hexagonal Y2SnC [P6_3/mmc] / TM / average DOS within approximately ±0.2 eV of the Fermi level: 0.361 states/eV per atom
hexagonal NbAuIn [P6_3/mmc], on the lattice of NbAuAl / AM05 / average DOS within approximately ±0.2 eV of the Fermi level: 0.700 states/eV per atom
trigonal TlGaSTe [P3m1], +1% biaxial strain in the (0001) plane / rev-vdW-DF2 / average DOS within approximately ±0.2 eV of the Fermi level: 0.130 states/eV per atom / total energy per atom referenced to zero strain: 0.931 meV atom⁻¹ / average in-plane stress (tensile positive): 0.584 GPa
tetragonal AgPd5AlGa [I4mm] / MS0 / average DOS within approximately ±0.2 eV of the Fermi level: 0.363 states/eV per atom
hexagonal LaCuPb [P6_3mc], +1.5% biaxial strain in the (10-10) plane, other dimensions held / PBEsol / average DOS within approximately ±0.2 eV of the Fermi level: 0.204 states/eV per atom / total energy per atom referenced to zero strain: 5.114 meV atom⁻¹ / average in-plane stress (tensile positive): 2.147 GPa
ScNiBi2 [P4/nmm], at 2 GPa / r²SCAN / average DOS within approximately ±0.2 eV of the Fermi level: 0.581 states/eV per atom
orthorhombic Y4BiSb3 [Cmmm] / r²SCAN / average DOS within approximately ±0.2 eV of the Fermi level: 0.112 states/eV per atom
body-centered cubic tin, at 1.5 GPa / vdW-DF2 / average DOS within approximately ±0.2 eV of the Fermi level: 0.690 states/eV per atom / avg. Fermi velocity vF: 12.02 10⁵ m/s
rhombohedral Nb6Re [R-3] / LDA / average DOS within approximately ±0.2 eV of the Fermi level: 0.961 states/eV per atom
hexagonal BaRh3Cd2 [P6/mmm] / r2SCAN-L / average DOS within approximately ±0.2 eV of the Fermi level: 1.160 states/eV per atom
cubic HBr (hydrogen bromide) [Fm-3m], at 1.5 GPa / rev-vdW-DF2 / average DOS within approximately ±0.2 eV of the Fermi level: 0.433 states/eV per atom / avg. Fermi velocity vF: 3.952 10⁵ m/s
YRu2Cd3 [P6/mmm], at 5 GPa / PBEsol / average DOS within approximately ±0.2 eV of the Fermi level: 0.942 states/eV per atom